N2O adsorbed at the bare (0001) face of α-Al2O3 (adsorbed as the whole molecule, 0.73 per square nanometre) was studied in ωB97M-V//r²SCAN+rVV10, where its energy of adsorption, negative when adsorption is favorable equals -0.78 eV.

SiF4 on the Si-terminated (021) facet of TiSi2 in the C49 structure (axis convention a < c < b) was studied in rev-vdW-DF2 (remark: this method missed its lab check on binding energies), where its harmonic ΔG_ads at 200 °C, 10 Pa equals 0.88 eV, its harmonic ΔG_ads at 300 °C, 10 Pa equals 1.09 eV and its harmonic ΔG_ads at 400 °C, 10 Pa equals 1.29 eV.

Within r²SCAN + Boltzmann transport, C54 TiSi2(001) under a thin melt-quenched TiN layer (layer of 45 atoms per nm², mean of 2 samples, 157 Å² surface cell, with a the shortest axis and c the longest) (remark: this method missed its lab check on pure metals; a learned potential made the layer; the bare face reconstructs in this cell; so thin a layer can crystallize, which makes the result depend on the cell) is found to have a diffusivity of surface scattering, 1 - p (0 if perfectly specular) of 0.734, a (ρ_film − ρ_0)·t/2 for a thick film with two identical surfaces, averaged over current directions of 12.05 μΩ cm nm, an excess resistivity × film thickness per surface, thick-film limit, for current flow along [100] of 13.18 μΩ cm nm and an excess resistivity × film thickness per surface, thick-film limit, for current flow along [010] of 10.91 μΩ cm nm.

wz-AlN with O impurities on 6.25% of anion lattice sites, compensated by vacancies on 2.08% of cation lattice sites ((0001) film at +2% biaxial strain, Al47N45O3 cell, single domain) was studied in DFT-r2SCAN (remark: the same calculation in r2SCAN+rVV10 missed its lab check), where its effective thin-film piezoelectric coefficient d33,f (substrate-clamped, along the surface normal) equals 5.95 pm/V.

Within HSE06 on r²SCAN geometries, SiGe (F-43m) with Sb replacing 3.7% of the Si atoms (8.7×10²⁰ cm⁻³) (ordered alloy, neutral dopants in a periodic supercell, undoped r2SCAN lattice parameters, without SOC) (remark: not checked against measurements) is found to have an E_F − E_C (rigid-band approximation, undoped host at the same electron concentration) of 0.269 eV and a rigid-band density of states at the Fermi level of the undoped host at the same electron concentration of 5.2e+21 per eV per cm³.

the reaction CH3NH* → CH2NH* + H* on Al/Sc-terminated Al3Sc(111) was studied in rev-vdW-DF2, where its length of the breaking C-H bond in the transition state equals 1.80 Å, its imaginary frequency of the transition state (magnitude, rigid slab) equals 694 cm⁻¹, its Q_ads^TS (Bader, net) equals -1.32 e and its ZPE difference between transition state and initial state equals -0.19 eV.

a free-standing (101) slab of tetragonal (P42/nmc) ZrO2 with 5 cation layers (orientation given for a 3.6 × 3.6 × 5.2 Å bulk cell, each surface carrying 4 adsorbed HF per 45 Å²) was studied in r²SCAN+rVV10 (remark: not checked against measurements), where its mean bond length of surface oxygen with 4 cation neighbours equals 2.24 Å, its mean net Bader charge of surface O coordinated to 4 metal atoms equals -1.33 e, its mean d(M–H2O) for surface H2O bonded to 1 cation equals 2.38 Å and its average Bader charge of surface H2O bonded to 1 cation equals 0.04 e.

An O atom (bonded to 4 Zn; to 3 Zn without the defect; 3.21 Å from the defect) at interstitial H (charge -1; as a hydroxyl; nearest metals In at 2.5 Å, Zn at 2.7 Å, Zn at 2.7 Å, Zn at 2.7 Å and Zn at 2.7 Å) in a-In–Ga–Zn–O with cation ratio In:Ga:Zn = 1:1:4 was studied in DFT-r2SCAN (remark: such values missed their lab check; a learned potential made the glass; metals trap two of the electrons, and in HSE06 such forms are almost never as stable as charge +1; includes a lasting rearrangement of the glass), where its C_Q(¹⁷O) equals 2.43 MHz and its quadrupolar asymmetry equals 0.55.

Al-site P at the [1-10] symmetric tilt Σ3 (112) grain boundary in CsCl-type NiAl (preferred segregation site, areal solute density 1/0.80 nm⁻²) was studied in DFT-r2SCAN, where its nearest Ni neighbour distance from the P solute equals 2.26 Å, its nearest Al neighbour distance from the P solute equals 2.58 Å, its P solute charge from Bader analysis equals -0.76 e and its Voronoi volume of the P solute equals 11.0 Å3.

Within transition-state theory on r²SCAN+rVV10, phenylphosphonic acid adsorbed on pristine W(110) (1.13 nm² surface unit cell) is found to have an Arrhenius activation energy for molecular desorption (250 °C) of 4.53 eV, a log10 of the desorption prefactor of the molecularly adsorbed species in s⁻¹ at 250 °C of 20.4, a 150 °C rate constant for desorption as the intact molecule, as log10(k/s⁻¹) of -33.6, a 250 °C rate constant for desorption as the intact molecule, as log10(k/s⁻¹) of -23.3, a 350 °C rate constant for desorption as the intact molecule, as log10(k/s⁻¹) of -16.3 and a 450 °C rate constant for desorption as the intact molecule, as log10(k/s⁻¹) of -11.3.

Within HSE06 on r²SCAN geometries, an O atom (neighbours Ga at 1.84 Å (which has 3 O), Ga at 1.87 Å (4 O), Zn at 2.09 Å (5 O); 2.57 Å from the defect) at an O vacancy (charge +1; the missing O was bonded to 2 Ga and 2 Zn; nearest metals Zn at 1.9 Å, Ga at 2.0 Å, Ga at 2.5 Å, Zn at 2.6 Å and Zn at 3.1 Å) in non-crystalline Ga-Zn oxide of metal composition Ga:Zn = 1:1 (remark: not checked against measurements; a learned potential made the glass; this form is never the stable one in HSE06) is found to have a ¹⁷O isotropic hyperfine coupling constant of -58.1 MHz, a ¹⁷O hyperfine principal value (smallest in magnitude) of -50.2 MHz, an oxygen-17 principal hyperfine parameter A of intermediate magnitude of -50.8 MHz and a ¹⁷O hyperfine coupling A_zz (largest-magnitude principal value) of -73.4 MHz.

Within HSE06 on r²SCAN geometries, an O atom (bonded to 2 In and 1 Ga at 1.84 to 2.30 Å) in a-In–Ga–Zn–O with cation ratio In:Ga:Zn = 2:2:1 (melt-quench model no. 1, without defects) (remark: such values missed their lab check; a learned potential made the glass) is found to have a C_Q(¹⁷O) of 5.38 MHz.